When a W atom (in Cl3OW; bonded to O and 3 Cl, and to 2 Ir of the surface) of reacted WOCl4 (split into Cl3OW (on Ir) and Cl (on Ir)) on clean Ir(111) (coverage 0.98 per nm²) is calculated with r²SCAN+rVV10 (remark: other products may be lower), the W–O bond length is 1.78 Å, the shortest W-Cl bond distance is 2.29 Å, the length of the longest tungsten–chlorine bond is 2.48 Å, the shortest W–Ir bond length to the surface is 2.40 Å, the longest adsorbate–surface W–Ir bond is 3.03 Å and the vertical distance above the highest heavy atom of the adsorbate-free surface is 2.2 Å.